Calculated properties

ordered WS₁.₅Se₀.₅ (P6̄m2), ordered P6̄m2 structure with 20% unlike-atom pairs by r2SCAN meta-GGA (remark: doubtful: it includes the strain energy of another functional's geometry) -> energy relative to the P3m1 order 0.712 meV/atom
ordered MoS₀.₅Se₁.₅ (P3̄m1), ordered P3̄m1 structure with 20% unlike-atom pairs by r²SCAN+rVV10 -> energy relative to the P3m1 order 0.922 meV/atom